substitutional zinc (Zn_Al) near the interface in an amorphous Al2O3-on-In3GaZn2O8 stack, both layers amorphous, 5.2 Å into the amorphous Al2O3 from interface 1, at a site bonded to 5 O / HISS (remark: one site in one model; shallow levels aren't counted) / lowest-formation-energy charge state with the Fermi level at the valence band edge of amorphous In3GaZn2O8: 0.00 e / stable defect charge for the Fermi level at the bottom of the conduction band of amorphous In3GaZn2O8: -1 e